{"compound": "atomic N adsorbed on clean Ru(0001)", "system": "adsorbate loading of 0.99 per nm²", "method": "rev-vdW-DF2", "shortest bond from adsorbate N to surface Ru [Å]": 1.92}